Computed values

[PBEsol] YFeCd5 (space group P4/mmm), -1.6% biaxial strain in the (110) plane (remark: not the ground state): calculated band gap = 0.00 eV
[PBEsol] Zr3Pt2Si4 (space group C2/m), +1.5% biaxial strain in the (010) plane: calculated band gap = 0.00 eV